| compound | symmetry | case | method | remark | result |
|---|---|---|---|---|---|
| clean GaAs(110) surface | - | surface Ga atom (bonded to 3 As, and to F of the adsorbate; 0.2 Å below the adsorbate-free surface's top heavy atom) beside reacted F2 (split into F (on As) and F (on Ga)), coverage 0.74 per nm² | HSE06 ΔSCF on r2SCAN+rVV10 geometries | its lab check passed, but had no case like this; other products may be lower | core-level Ga 2p3/2 binding-energy shift (relative to the substrate's own line) -0.02 eV |
| Ta2N | P-31m | interstitial S, another low site, S next to 6 Ta and 1 N, host N displaced off the lattice sites, 2.07 Å from the nearest ideal Ta site | r2SCAN+rVV10 on rescaled r2SCAN geometries | not checked against measurements; the lowest interstitial has a host atom off its site, which may take a high barrier to reach | relative energy (above r2SCAN's most stable site, which has S next to 6 Ta and 1 N, host N displaced off the lattice sites; without zero-point energy) 0.05 eV |
| Y-substituted polar orthorhombic HfO2 with Y on 6.25% of cation sites and 1.56% of the O sites vacant to compensate it | - | clamped to the polar phase's (111) plane at 0% biaxial strain, in its own lowest orientation, one quasi-random Hf30Y2O63 cell | DFT-PBEsol | not checked against measurements | energy relative to the polar Pca21 film 0.0 meV per formula unit |
| bixbyite In2O3 | Ia-3 | Al_In–N_O center, charge +2, spin 1/2, on the In site with 6 O at a mean 2.19 Å, about C1 symmetry, nucleus: In with 6 O at 2.13 to 2.36 Å, 3.34 Å from the atom with the most spin | DD-PBE0 on HSE06 geometries | - | quadrupole coupling eQVzz/h of ¹¹⁵In 196 MHz; net spin on the atom (in its Voronoi cell) 0.010 electrons |